{"compound": "wurtzite CdO", "space_group": "P63mc", "method": "r2SCAN meta-GGA", "a-axis lattice constant [Å]": 3.666, "unit-cell edge length c [Å]": 5.661, "volumetric mass density [g cm⁻³]": 6.473, "nearest-neighbor distance averaged over all atoms [Å]": 2.200, "experimental value": "CdO (rock-salt, Fm-3m): density 8.15 g/cm³"}
{"compound": "TaNbCN", "space_group": "P3m1", "method": "DFT (PBEsol)", "a-axis lattice constant [Å]": 3.244, "unit-cell edge length c [Å]": 5.851, "volumetric mass density [g cm⁻³]": 9.339, "nearest-neighbor distance averaged over all atoms [Å]": 2.019}
{"compound": "MoW₃O₁₂", "space_group": "I4mm", "system": "at 4 GPa", "method": "r2SCAN meta-GGA", "a-axis lattice constant [Å]": 7.476, "unit-cell edge length c [Å]": 7.844, "volumetric mass density [g cm⁻³]": 6.359, "nearest-neighbor distance averaged over all atoms [Å]": 1.816, "min. W–1NN distance [Å]": 1.742, "longest W–neighbour distance in the first coordination sphere [Å]": 1.894}
{"compound": "In₉Cr₄Pr₁₁", "space_group": "Cmmm", "method": "DFT (PBE)", "a-axis lattice constant [Å]": 15.10, "b-axis length [Å]": 22.64, "unit-cell edge length c [Å]": 3.892}
{"compound": "TaVH", "space_group": "Cm", "method": "DFT (PBEsol)", "a-axis lattice constant [Å]": 4.598, "b-axis length [Å]": 3.217, "unit-cell edge length c [Å]": 4.495, "volumetric mass density [g cm⁻³]": 11.63, "nearest-neighbor distance averaged over all atoms [Å]": 1.829, "lattice angle β of the conventional cell [degrees]": 90.12}
{"compound": "InCuAg₂", "space_group": "P-6m2", "system": "at 4 GPa", "method": "r2SCAN meta-GGA", "a-axis lattice constant [Å]": 2.957, "unit-cell edge length c [Å]": 17.72, "volumetric mass density [g cm⁻³]": 9.750, "nearest-neighbor distance averaged over all atoms [Å]": 2.752, "⟨d⟩ from the In site to its 12 NNs [Å]": 2.898}
{"compound": "HfTiV2O8", "space_group": "Pm", "system": "+1.6% biaxial strain in the (010) plane", "method": "DFT (PBEsol)", "a-axis lattice constant [Å]": 6.117, "b-axis length [Å]": 3.736, "unit-cell edge length c [Å]": 9.063, "volumetric mass density [g cm⁻³]": 3.658, "nearest-neighbor distance averaged over all atoms [Å]": 1.831, "min. O–1NN distance [Å]": 1.715}
{"compound": "Ag₅FCl₄", "space_group": "I4/mmm", "method": "DFT (PBEsol)", "a-axis lattice constant [Å]": 8.867, "unit-cell edge length c [Å]": 5.200, "volumetric mass density [g cm⁻³]": 5.688, "nearest-neighbor distance averaged over all atoms [Å]": 2.511, "min. F–1NN distance [Å]": 2.420, "longest F–neighbour distance in the first coordination sphere [Å]": 2.600}